Calculated properties

NaLiMgSe2 (I-4m2, no. 119) by SCAN0 → volume per atom 22.8 Å3/atom
Re3FeB4 (Pm, no. 6) by DFT (PBEsol) → bulk modulus 356 GPa
Zr3N2 (R-3m, no. 166), at 4.5 GPa by DFT (r2SCAN) → lattice parameter a 3.241 angstrom, unit-cell edge length c 23.49 angstrom, D_calc 7.035 g/cc, average distance from each atom to its closest neighbor 2.282 angstrom
ZrAl3-type Pd3In (I4/mmm), -2% biaxial strain in the (100) plane by OFR2 → volume per atom 15.5 Å3/atom